DFT results

## rhombohedral CaIn₂SnO₆ (calcium indium tin oxide) [R3, no. 146]
r2SCAN + spin-orbit coupling results
energy separation of the spin-split valence bands: 7 meV
magnitude of the conduction-band spin splitting: 0.00 meV

## monoclinic SrLaGaS₄ (strontium lanthanum gallium sulfide) [P2₁/m, no. 11]
r2SCAN + spin-orbit coupling results
energy separation of the spin-split valence bands: 0.00 meV
linear-in-k valence-band spin-splitting parameter: 0.00 eV Å
magnitude of the conduction-band spin splitting: 0.00 meV
spin-splitting coefficient α for conduction electrons: 0.00 eV Å

## trigonal Hg1 O6 Sn1 Te1 [P3̄1c, no. 163]
r2SCAN + spin-orbit coupling results
energy separation of the spin-split valence bands: 0.00 meV
linear-in-k valence-band spin-splitting parameter: 0.00 eV Å
magnitude of the conduction-band spin splitting: 0.00 meV
spin-splitting coefficient α for conduction electrons: 0.00 eV Å

## KCu(SO4)2 [P-1]
r2SCAN + spin-orbit coupling results
energy separation of the spin-split valence bands: 0.00 meV
linear-in-k valence-band spin-splitting parameter: 0.00 eV Å
magnitude of the conduction-band spin splitting: 0.00 meV
spin-splitting coefficient α for conduction electrons: 0.00 eV Å

## hexagonal SrMgSi (strontium magnesium silicide) [P6₃/mmc, no. 194]
r2SCAN + spin-orbit coupling results
energy separation of the spin-split valence bands: 0.00 meV
linear-in-k valence-band spin-splitting parameter: 0.00 eV Å
magnitude of the conduction-band spin splitting: 0.00 meV
spin-splitting coefficient α for conduction electrons: 0.00 eV Å

## orthorhombic C₈H₁₂B₂N₄O₅ [P2₁2₁2, no. 18]
r2SCAN + spin-orbit coupling results
energy separation of the spin-split valence bands: 0.00 meV
magnitude of the conduction-band spin splitting: 0.00 meV

## RbSn2(AsO4)3 [R-3c]
r2SCAN + spin-orbit coupling results
energy separation of the spin-split valence bands: 0.00 meV
linear-in-k valence-band spin-splitting parameter: 0.00 eV Å
magnitude of the conduction-band spin splitting: 0.00 meV
spin-splitting coefficient α for conduction electrons: 0.00 eV Å

## monoclinic strontium pyroniobate (Sr₂Nb₂O₇) [C2/m, no. 12]
r2SCAN + spin-orbit coupling results
energy separation of the spin-split valence bands: 0.00 meV
linear-in-k valence-band spin-splitting parameter: 0.00 eV Å
magnitude of the conduction-band spin splitting: 0.00 meV
spin-splitting coefficient α for conduction electrons: 0.00 eV Å

## triclinic C₁₆H₂₃N₃O₅ [P1, no. 1]
r2SCAN + spin-orbit coupling results
energy separation of the spin-split valence bands: 0.00 meV
magnitude of the conduction-band spin splitting: 0.00 meV

## rhombohedral Ca₃ScTa₃N₈ (calcium scandium tantalum nitride) [R3̄m, no. 166]
r2SCAN + spin-orbit coupling results
energy separation of the spin-split valence bands: 0.00 meV
linear-in-k valence-band spin-splitting parameter: 0.00 eV Å
magnitude of the conduction-band spin splitting: 0.00 meV
spin-splitting coefficient α for conduction electrons: 0.00 eV Å

## double perovskite Sr₂InTaO₆
r2SCAN + spin-orbit coupling results
energy separation of the spin-split valence bands: 0.00 meV
linear-in-k valence-band spin-splitting parameter: 0.00 eV Å
magnitude of the conduction-band spin splitting: 0.00 meV
spin-splitting coefficient α for conduction electrons: 0.00 eV Å

## orthorhombic Ag1 Hg1 I1 S1 [P2₁2₁2₁, no. 19]
r2SCAN + spin-orbit coupling results
energy separation of the spin-split valence bands: 30 meV
linear-in-k valence-band spin-splitting parameter: 0.25 eV Å
magnitude of the conduction-band spin splitting: 0.00 meV

## monoclinic C₁₇H₁₇NO₃ [P2₁/m, no. 11]
r2SCAN + spin-orbit coupling results
energy separation of the spin-split valence bands: 0.00 meV
linear-in-k valence-band spin-splitting parameter: 0.00 eV Å
magnitude of the conduction-band spin splitting: 0.00 meV
spin-splitting coefficient α for conduction electrons: 0.00 eV Å

## SrZrN2 [P4/nmm]
r2SCAN + spin-orbit coupling results
energy separation of the spin-split valence bands: 0.00 meV
linear-in-k valence-band spin-splitting parameter: 0.00 eV Å
magnitude of the conduction-band spin splitting: 0.00 meV
spin-splitting coefficient α for conduction electrons: 0.00 eV Å

## monoclinic Ag2 Ba1 S1 Se3 Si1 [Cm, no. 8]
r2SCAN + spin-orbit coupling results
energy separation of the spin-split valence bands: 0.00 meV
linear-in-k valence-band spin-splitting parameter: 0.10 eV Å
magnitude of the conduction-band spin splitting: 0.00 meV
spin-splitting coefficient α for conduction electrons: 0.05 eV Å

## trigonal RbTlMgBr₆ (rubidium thallium magnesium bromide) [P312, no. 149]
r2SCAN + spin-orbit coupling results
energy separation of the spin-split valence bands: 24 meV
linear-in-k valence-band spin-splitting parameter: 0.10 eV Å
magnitude of the conduction-band spin splitting: 0.00 meV
spin-splitting coefficient α for conduction electrons: 0.06 eV Å

## KHSO5·H2O [C2/c]
r2SCAN + spin-orbit coupling results
energy separation of the spin-split valence bands: 0.00 meV
linear-in-k valence-band spin-splitting parameter: 0.00 eV Å
magnitude of the conduction-band spin splitting: 0.00 meV
spin-splitting coefficient α for conduction electrons: 0.00 eV Å

## C16H12N4O4Zn [C2/c]
r2SCAN + spin-orbit coupling results
energy separation of the spin-split valence bands: 0.00 meV
linear-in-k valence-band spin-splitting parameter: 0.00 eV Å
magnitude of the conduction-band spin splitting: 0.00 meV
spin-splitting coefficient α for conduction electrons: 0.00 eV Å

## rhombohedral NaIn₂AcBr₆ (sodium indium actinium bromide) [R3, no. 146]
r2SCAN + spin-orbit coupling results
energy separation of the spin-split valence bands: 5 meV
magnitude of the conduction-band spin splitting: 56 meV
spin-splitting coefficient α for conduction electrons: 0.31 eV Å

## cubic C3 O9 Rb2 Sr2 [I2₁3, no. 199]
r2SCAN + spin-orbit coupling results
energy separation of the spin-split valence bands: 0.00 meV
magnitude of the conduction-band spin splitting: 0.00 meV

## orthorhombic Rb₄Zn₂SnGe (rubidium zinc tin germanide) [Amm2, no. 38]
r2SCAN + spin-orbit coupling results
energy separation of the spin-split valence bands: 0.00 meV
linear-in-k valence-band spin-splitting parameter: 0.07 eV Å
magnitude of the conduction-band spin splitting: 0.00 meV
spin-splitting coefficient α for conduction electrons: 0.15 eV Å

## C3H3CuN2 [P21/c]
r2SCAN + spin-orbit coupling results
energy separation of the spin-split valence bands: 0.00 meV
linear-in-k valence-band spin-splitting parameter: 0.00 eV Å
magnitude of the conduction-band spin splitting: 0.00 meV
spin-splitting coefficient α for conduction electrons: 0.00 eV Å

## C6H3O2NCl2 [P-1]
r2SCAN + spin-orbit coupling results
energy separation of the spin-split valence bands: 0.00 meV
linear-in-k valence-band spin-splitting parameter: 0.00 eV Å
magnitude of the conduction-band spin splitting: 0.00 meV
spin-splitting coefficient α for conduction electrons: 0.00 eV Å

## monoclinic C₅H₁₂ClGaO [P2₁/c, no. 14]
r2SCAN + spin-orbit coupling results
energy separation of the spin-split valence bands: 0.00 meV
linear-in-k valence-band spin-splitting parameter: 0.00 eV Å
magnitude of the conduction-band spin splitting: 0.00 meV
spin-splitting coefficient α for conduction electrons: 0.00 eV Å

## trigonal K₂BaO₂ (potassium barium oxide) [P3̄m1, no. 164]
r2SCAN + spin-orbit coupling results
energy separation of the spin-split valence bands: 0.00 meV
linear-in-k valence-band spin-splitting parameter: 0.00 eV Å
magnitude of the conduction-band spin splitting: 0.00 meV
spin-splitting coefficient α for conduction electrons: 0.00 eV Å

## FrLa2CuS4 [Cmcm]
r2SCAN + spin-orbit coupling results
energy separation of the spin-split valence bands: 0.00 meV
linear-in-k valence-band spin-splitting parameter: 0.00 eV Å
magnitude of the conduction-band spin splitting: 0.00 meV
spin-splitting coefficient α for conduction electrons: 0.00 eV Å

## rhombohedral Al3 B4 In1 O12 [R32, no. 155]
r2SCAN + spin-orbit coupling results
energy separation of the spin-split valence bands: 0.00 meV
magnitude of the conduction-band spin splitting: 0.00 meV

## triclinic C₁₀H₁₀N₂O₃ [P1̄, no. 2]
r2SCAN + spin-orbit coupling results
energy separation of the spin-split valence bands: 0.00 meV
linear-in-k valence-band spin-splitting parameter: 0.00 eV Å
magnitude of the conduction-band spin splitting: 0.00 meV
spin-splitting coefficient α for conduction electrons: 0.00 eV Å

## HgBr2·H2O [Cmc21]
r2SCAN + spin-orbit coupling results
energy separation of the spin-split valence bands: 0.00 meV
magnitude of the conduction-band spin splitting: 0.00 meV
spin-splitting coefficient α for conduction electrons: 0.07 eV Å

## orthorhombic Ag2 Ba1 O4 Si1 [I222, no. 23]
r2SCAN + spin-orbit coupling results
energy separation of the spin-split valence bands: 0.00 meV
magnitude of the conduction-band spin splitting: 0.00 meV

## C11H15NO2 [P21]
r2SCAN + spin-orbit coupling results
energy separation of the spin-split valence bands: 0.00 meV
magnitude of the conduction-band spin splitting: 0.00 meV

## Ra2SrPoO6 [R-3]
r2SCAN + spin-orbit coupling results
energy separation of the spin-split valence bands: 0.00 meV
linear-in-k valence-band spin-splitting parameter: 0.00 eV Å
magnitude of the conduction-band spin splitting: 0.00 meV
spin-splitting coefficient α for conduction electrons: 0.00 eV Å